First-principles data

We ran HSE on Bi adsorbed on free-standing single-layer 2H-MoTe₂ (remark: such sites, shapes and spins missed their lab check) and found that its distance from the Bi atom to its nearest neighbour, Te (charge -1) is 2.71 Å, its height of the Bi atom above the sheet's outer atomic plane (charge -1) is 2.63 Å and its Bader charge of the Bi atom (charge -1) is -0.21 e.